First-principles data

Calculations on tetrataenite (FeNi) (+2% biaxial strain in the (001) plane) with EAM (force field) (remark: without LO-TO splitting) yield a highest phonon wavenumber at q = 0 (without LO–TO splitting) of 523 cm^-1.
With SevenNet-l3i5+D3(BJ) (machine-learned potential), we obtain for Al4As3Sb (Cm) (remark: without LO-TO splitting) a highest phonon wavenumber at q = 0 (without LO–TO splitting) of 353 cm^-1.